Simulation summary

formula	space group	case	functional	remark	result
rhombohedral In4ZnP4S	R3m, No. 160	carriers: holes	HSE06 with spin-orbit coupling where it matters, at 300 K	-	HSE06 density-of-states hole mass mdh 0.78 m_0
monoclinic IrW5Ta6	C2/m, No. 12	-	r2SCAN	-	formation enthalpy -0.2 eV/atom
monoclinic ordered HgGeAs0.5P1.5	C2, No. 5	-	Boltzmann equation in r²SCAN	-	proportion of κL due to wave-like phonon tunnelling at 300 K (Boltzmann equation, r2SCAN) 2.91 %; mean relative phonon linewidth at 300 K (r2SCAN) 1.5 %
hexagonal GaNi3La2	P63/mmc, No. 194	-	r2SCAN	-	G 16 GPa; Young's modulus (Y) 45 GPa
rhombohedral InY4Se3	R-3m, No. 166	-	r2SCAN	-	volumetric mass density 5.80 g/cc; formation energy ΔEcp relative to the most competing phases 33 meV per atom; cohesion energy 4.96 eV/atom; D(EF) 0.45 per eV per atom
tetragonal Pd4Y	P4/m, No. 83	-	Meep, on r²SCAN	-	365 nm extinction ratio as a wire-grid polarizer 30.1 dB; 365 nm transmittance as a wire-grid polarizer 67 %
BaSr2Zn4	Immm	-	r2SCAN	-	magnetic moment 0.0 μ_B/atom
Mg2CdZnS4	Pmn21	-	r2SCAN	-	r2SCAN electronic dielectric constant 4.51
triclinic W4ZnCu3O16	P1, No. 1	-	r²SCAN+U	without scattering by spins	BTE-calculated LTC along the a axis at 300 K using r2SCAN+U 3.64 W/m·K; lattice thermal conductivity along the b axis at 300 K (BTE, r2SCAN+U) 5.51 W/m·K; lattice thermal conductivity along the c axis at 300 K (BTE, r2SCAN+U) 2.49 W/m·K; largest principal value of the r2SCAN+U BTE lattice thermal conductivity tensor at 300 K 5.87 W/m·K; directionally averaged isotopically pure lattice thermal conductivity κ_lat at 300 K from the Boltzmann transport equation with r²SCAN+U 3.97 W/m·K
orthorhombic LiGe2N3	Cmc21, No. 36	temperature: 300	HSE06	-	lattice thermal conductivity along the most conductive direction at 300 K from the Boltzmann transport equation with HSE06 56.73 W/m·K; average isotopically pure lattice thermal conductivity at 300 K (BTE, HSE06) 53.75 W/m·K; 4ph share of the total scattering rate of heat-carrying phonons at 300 K (HSE06 phonon BTE) 2.5 %; thermal-conductivity-weighted median phonon mean free path at 300 K from HSE06 BTE calculations 170.2 nm; phonon thermal conductivity along a at 300 K from the BTE with HSE06 force constants 37.63 W/m·K; κ_lat along the b axis at 300 K from the phonon Boltzmann equation in HSE06 50.07 W/m·K
orthorhombic In2NiBa	Cmcm, No. 63	-	r2SCAN	-	G 25 GPa; Young's modulus (Y) 63 GPa
VO	Pmmn	-	Boltzmann equation in r²SCAN+U	without scattering by spins	κ_lat anisotropy ratio (max/min) at 300 K from BTE calculations using r2SCAN with a Hubbard U correction 1.32; lowest directional κL at 300 K (r2SCAN+U, phonon BTE) 55.59 W/m·K; average lattice thermal conductivity at 300 K (r2SCAN+U) 63.8 W/m·K
rhombohedral Ag3Rb3P2	R-3m, No. 166	-	PBEsol, with HSE06's band energies	-	acoustic scattering fraction of the p-type resistivity ρac/ρ (nearest 5%) 5 %; momentum scattering time of holes 6 fs; c-axis hole mobility (tetragonal, trigonal or hexagonal crystal) 6 cm²/(V s); hole mobility along the highest-mobility axis (full matrix elements) 8 cm²/(V s); p-type Seebeck coefficient magnitude predicted by that model for 10¹⁸ carriers/cm³ 600 μV K⁻¹; density of states effective mass m*d of holes from HSE06 bands 2.09 m_0
orthorhombic ordered Mg0.75Zn0.25Se	Pmn21, No. 31	-	r2SCAN	-	magnetic moment 0.0 μ_B/atom
(3 0 1) tetragonal Al5Hf4 surface	I4/mmm, No. 139	-	r2SCAN	-	vacuum work function 4.4 eV
orthorhombic HgSc2N	Cmcm, No. 63	-	r²SCAN, quasi-harmonic to first order	-	αV/3 at 300 K (r2SCAN) 10.74 ×10⁻⁶ K⁻¹; average linear thermal expansion coefficient from 300 to 1000 K calculated with r2SCAN 11.8 ×10⁻⁶ K⁻¹; average Grüneisen parameter at 300 K (r2SCAN) 1.61; r2SCAN thermal pressure coefficient at 300 K 3.60 MPa/K